Computed values

crystal & case & method & remark & initial-state chemical shift of the In 1s binding energy from its mean in the defect-free film [eV] & In 1s binding energy shift without final-state effects, relative to the same atom in the absence of the defect [eV] \\
\hline
non-crystalline InGaZnO$_{4}$ formed by cooling at 270 kelvin per picosecond & In atom (with a share of the trapped electrons; neighbours O at 2.19, 2.21, 2.22, 2.34 and 2.52 Å; nearest metal In at 2.66 Å; 4.64 Å from the defect) at an O vacancy holding one H (charge -1; as H on metal; the missing O was bonded to 1 In, 1 Ga and 1 Zn; nearest metals Zn at 1.5 Å, Ga at 2.0 Å, In at 2.8 Å, In at 3.2 Å and Ga at 3.3 Å) & r²SCAN & not checked against measurements; a learned potential made the glass; it may ionize in a larger cell; metals trap two of the electrons, and in HSE06 such forms are almost never as stable as charge +1; without the cell's charged background, about 0.2 eV higher per unit of positive charge; with the core hole its sign may differ & 0.03 & -0.14 \\